{"compound": "rhombohedral ordered Mg0.5Hg0.5SiS3", "space_group": "No. 146", "method": "MACE-MPA-0 (machine-learned potential)", "Hill-averaged shear modulus GH [GPa]": 29.82, "Young's modulus (Voigt–Reuss–Hill average) [GPa]": 77.91, "elastic modulus C11 [GPa]": 167.3, "elastic modulus C12 [GPa]": 75.37, "elastic modulus C13 [GPa]": 26.54, "elastic modulus C33 [GPa]": 77.55}
{"compound": "monoclinic KRb5F6", "space_group": "No. 12", "method": "PBEsol", "Hill-averaged shear modulus GH [GPa]": 14.93, "Young's modulus (Voigt–Reuss–Hill average) [GPa]": 38.31, "maximum zone-centre vibrational frequency of the computational cell [cm⁻¹]": 243.5, "mixing energy relative to KF and RbF in the Fm-3m structure [meV per atom]": 3.207, "νH": 0.283, "vL (polycrystal) [km s⁻¹]": 3.635}
{"compound": "BaSrBi", "space_group": "I4/mmm", "system": "(100) surface, 5.1 Å film", "method": "PBEsol", "mean nearest-neighbour distance [Å]": 3.367, "film thickness measured between the outermost atomic centers [Å]": 4.758, "smallest interatomic separation [Å]": 3.287}
{"compound": "Si2CGe", "space_group": "Pmn21", "system": "B substituting for C, 12.5% B", "method": "GFN1-xTB (tight binding)", "electronic density of states near the Fermi level (within about 0.4 eV) [states/eV per atom]": 0.072}
{"compound": "CaAu2Cd", "system": "(110) film, about 7 Å thick, with Mg for the outermost Ca", "method": "PBEsol", "electron work function [eV]": 4.4}
{"compound": "hexagonal ordered GaSe0.5S0.5", "space_group": "No. 187", "system": "Si_Ga defect (next to 1 Ga and 3 S), 1 in 16", "method": "PBE+D3", "remark": "doubtful", "cell spin magnetic moment [Bohr magnetons]": 0.086, "max. atomic spin moment ms [Bohr magnetons]": 0.023}
{"compound": "tetragonal ordered PbTe0.5S0.5", "space_group": "No. 123", "system": "(110) face, 9.4 Å film", "method": "HSE03", "theoretical direct gap Eg,dir [eV]": 0.512}
{"compound": "hexagonal NbSe2", "space_group": "No. 194", "system": "isolated sheet, 3 layers", "method": "r2SCAN", "electron work function [eV]": 5.1}
{"compound": "vacancy-ordered double perovskite Cs2PtBr6", "system": "(110) face, 11.3 Å film", "method": "HSE06@PBE", "valence band maximum below the vacuum level [eV]": 7.1}
{"compound": "baddeleyite TiO2", "system": "(100) face, 4.7 Å film", "method": "rev-vdW-DF2", "remark": "doubtful: it includes the strain energy of another functional's geometry", "surface energy γ [J/m²]": 1.3, "experiment": "TiO2 (rutile, P42/mnm): mean surface energy = 2.2 J/m² (anhydrous surface)"}
{"compound": "monoclinic ordered Hf0.125Ti0.875Si", "space_group": "No. 6", "system": "v_Si (q = 0) defect (site 8 of 8), 32-atom cell", "method": "r2SCAN+rVV10", "electronic density of states near the Fermi level (within about 0.4 eV) [states/eV per atom]": 0.490}
{"compound": "rhombohedral Al2NP", "space_group": "No. 160", "system": "(11-20) face, 5.2 Å film", "method": "PBE", "remark": "doubtful: it includes the strain energy of another functional's geometry", "surface energy γ [J/m²]": 0.8}